Simulation summary

We ran r2SCAN+rVV10 on Ti2PdCu (space group P4/mmm, #123) (keeping the Sc2PdCu lattice) and found that its net magnetic moment is 0.5 μB/atom.